Calculations on monoclinic Rb$_{2}$NpO$_{2}$Br$_{4}$ in C2/m with r²SCAN+rVV10 yield an energy above hull (E$_{hull}$) of 9 meV atom⁻¹, an atomisation energy per atom of 4.16 eV per atom, a ρ of 4.68 g/cm^3 and a formation energy per atom including spin-orbit coupling of -2.150 eV per atom.
Calculations on orthorhombic Sr$_{2}$SnSe$_{3}$F$_{2}$ in Pnma with r2SCAN yield an energy above hull (E$_{hull}$) of 0.0 meV atom⁻¹, an atomisation energy per atom of 4.38 eV per atom, a ρ of 5.14 g/cm^3 and a formation energy per atom including spin-orbit coupling of -2.352 eV per atom.
Calculations on CaV2O6 in C2/m with r2SCAN yield an energy above hull (E$_{hull}$) of 7 meV atom⁻¹, an atomisation energy per atom of 5.97 eV per atom and a ρ of 3.57 g/cm^3.
Calculations on BaZrV2O8 in P-3m1 with r2SCAN yield an energy above hull (E$_{hull}$) of 0.0 meV atom⁻¹, an atomisation energy per atom of 6.39 eV per atom and a ρ of 3.80 g/cm^3.